Computed values

rhombohedral BeGaPSe (R3m)
functional: the study of doping limits (r2SCAN+rVV10, against HSE06's band edges)
p-type pinning level E_pin − E_VBM: -0.04 eV
E_CBM − E_pin for n-type doping: 0.52 eV
lower of the n-type and p-type doping limits: -0.04 eV

monoclinic AlIrBr6 (C2)
functional: the study of doping limits (r2SCAN+rVV10, against HSE06's band edges)
p-type pinning level E_pin − E_VBM: -1.07 eV
E_CBM − E_pin for n-type doping: 0.68 eV